the aqueous cleavage of the Si-Cl bond of Si(SiH3)3-Cl (a cluster model of silicon after a halogen's etch) by HF2⁻, 4 further explicit waters, etchant at 1 mol/L, associative path | LC-ωPBE-D3(BJ)/SMD//B3LYP-D4 (remark: this method missed its lab check; no saddle was found, so a constrained structure stands in for it) | Gibbs energy of activation Δ‡G for TS1 measured from the isolated reactants (formation of the Si-F bond, 25 °C) 29.4 kJ mol⁻¹ | relative free energy of TS2 at 25 °C (Si-Cl cleavage, separated reactants taken as zero) -5.6 kJ mol⁻¹
aqueous-phase reaction of OH⁻ with SiH2(SiH3)-SiH3 (Si cluster model) that breaks the Si-Si bond, +1 explicit H2O, [etchant] = 1 M, associative route | ωB97M-V/SMD//B3LYP-D4 (remark: this method missed its lab check; the vibrations don't confirm a saddle; with so few waters the separated reactants lie too high, so the etchant seems too reactive) | Gibbs energy of activation Δ‡G for TS1 measured from the isolated reactants (formation of the Si-O bond, 25 °C) 32.7 kJ mol⁻¹
the aqueous cleavage of the Si-N bond of Si(NH2)2(OH)-NHSiH3 (a cluster model of silicon nitride) by H3PO4, 1 further explicit water, etchant at 1 mol/L, associative path | ωB97M-V/SMD//B3LYP-D4 (remark: this method missed its lab check; the vibrations don't confirm a saddle) | ΔG‡(TS1) vs. separated reactants (Si–O formation + H transfer, 25 °C) 4.6 kJ mol⁻¹
H3PO4-induced splitting of SiF3-OSiH3 (SiO2 model cluster) at its Si–O bond under aqueous conditions, associative pathway, 2 additional explicit waters, etchant concentration 1 mol/L | ωB97M-V/C-PCM//B3LYP-D4 (remark: this method missed its lab check; in ωB97M-V/SMD it lies below a neighboring minimum, so is no barrier from that side) | Gibbs energy of activation Δ‡G for TS1 measured from the isolated reactants (formation of the Si-O bond, 25 °C) 22.9 kJ mol⁻¹ | TS3 free energy referenced to the free reactants (H transfer, 25 °C) 21.9 kJ mol⁻¹
Ge-Ge bond cleavage in Ge(OH)2F-GeH3 (a cluster model of germanium) by HF2⁻ in aqueous solution, associative pathway, 3 additional explicit waters, etchant concentration 1 mol/L | ωB97M-V/C-PCM//B3LYP-D4 (remark: this method missed its lab check; the vibrations don't confirm a saddle) | Gibbs energy of activation Δ‡G for TS1 measured from the isolated reactants (formation of the Ge-F bond, 25 °C) 22.8 kJ mol⁻¹
Si–Si bond scission in SiH3-SiH3 (Si cluster model) by aqueous HF2⁻, +1 explicit H2O, [etchant] = 1 M, associative route | ωB97M-V/SMD//B3LYP-D4 (remark: this method missed its lab check; in ωB97M-V/SMD it lies below a neighboring minimum, so is no barrier from that side; the vibrations don't confirm a saddle; with so few waters the separated reactants lie too high, so the etchant seems too reactive) | Gibbs energy of activation Δ‡G for TS1 measured from the isolated reactants (formation of the Si-F bond, 25 °C) 60.7 kJ mol⁻¹
aqueous cleavage of the Si-C bond of SiF3-CH2Cl (a cluster model of a low-k film, as made or after a plasma) by OH⁻, associative pathway, 3 additional explicit waters, etchant concentration 1 mol/L | r2SCAN-D4/SMD//B3LYP-D4 (remark: this method missed its lab check; no saddle was found, so a constrained structure stands in for it; in ωB97M-V/SMD it lies below a neighboring minimum, so is no barrier from that side) | ΔG‡(TS1) vs. separated reactants (Si–O formation + H transfer, 25 °C) 27.3 kJ mol⁻¹
Si–Si bond oxidation by H2O2 in water (Si(OH)3-Si(SiH3)2GeH3 cluster model of SiGe), 3 extra explicit H2O, [etchant] = 1 M, multistep oxidation pathway | ωB97M-V/C-PCM//B3LYP-D4 (remark: this method missed its lab check; in ωB97M-V/SMD it lies below a neighboring minimum, so is no barrier from that side) | ΔG‡(TS1) vs. separated reactants (Si–O formation + H transfer, 25 °C) 74.5 kJ mol⁻¹